{"formula": "orthorhombic Zr₃Bi₂Sb", "sg": "Cmcm", "xc": "r2SCAN+rVV10", "plasma frequency [eV]": 2.34, "rms Fermi velocity [×10⁵ m/s]": 3.03, "resistivity times mean free path [×10⁻¹⁶ Ω m²]": 29.3, "lowest plasma frequency [eV]": 2.18, "highest plasma frequency [eV]": 2.46, "resistivity times mean free path along best axis [×10⁻¹⁶ Ω m²]": 26.7}
{"formula": "orthorhombic V₂Ni₃B₂", "sg": "Cmmm", "xc": "DFT-r2SCAN", "plasma frequency [eV]": 3.62, "rms Fermi velocity [×10⁵ m/s]": 2.47, "resistivity times mean free path [×10⁻¹⁶ Ω m²]": 10.1, "lowest plasma frequency [eV]": 2.35, "highest plasma frequency [eV]": 4.14, "resistivity times mean free path along best axis [×10⁻¹⁶ Ω m²]": 7.71}